Within HSE06@PBE, LuAgZnP2 [P3m1, no. 156] (+2% uniaxial deformation along [0001], cell otherwise fixed) is found to have a calculated electronic band gap of 1.11 eV.
Within PBEsol, a free-standing 2D crystal of CdZnBr4 (at the lattice parameters of CdZnCl4) is found to have a calculated electronic band gap of 3.32 eV.
Rb2PbCdCl6 [P4/mmm] was studied in AM05, where its calculated electronic band gap equals 1.16 eV.
Within HSE06@PBE, Ga5AlN6 [P31m, no. 157] (+2% uniaxial deformation along [11-20], cell otherwise fixed) is found to have a calculated electronic band gap of 3.14 eV.
Within WC, a free-standing 2D crystal of Sb4SSe2Te3 is found to have a calculated electronic band gap of 0.65 eV.
Within GW (G0W0@PBE), Al4PAs3 [Pmm2, no. 25] (+3% biaxial strain in (001), no Poisson relaxation) is found to have a calculated electronic band gap of 1.93 eV.
K2PdH4 [I4/mmm] was studied in PBEsol, where its calculated electronic band gap equals 0.00 eV.
Li3PS4 [I-42m, no. 121] was studied in HSE06, where its calculated electronic band gap equals 3.98 eV.